{"formula": "Sb2S2Te", "sg": "R-3m", "case": "under biaxial strain of +0.75% in the (0001) plane", "xc": "rev-vdW-DF2", "elastic strain energy [meV per atom]": 0.691, "half-trace of the in-plane stress tensor (compression negative) [GPa]": 0.630}
{"formula": "CsRb2At3", "sg": "P-3m1", "case": "under biaxial strain of +1% in the (0001) plane", "xc": "AM05", "elastic strain energy [meV per atom]": 0.318, "half-trace of the in-plane stress tensor (compression negative) [GPa]": 0.099}
{"formula": "orthorhombic indium vanadate", "case": "under biaxial strain of -0.75% in the (100) plane", "xc": "LDA", "elastic strain energy [meV per atom]": 0.545, "half-trace of the in-plane stress tensor (compression negative) [GPa]": -0.875}
{"formula": "BaCaBeSb2", "sg": "Cmc2_1", "case": "under biaxial strain of -0.8% in the (100) plane", "xc": "r²SCAN", "elastic strain energy [meV per atom]": 0.886, "half-trace of the in-plane stress tensor (compression negative) [GPa]": -0.596}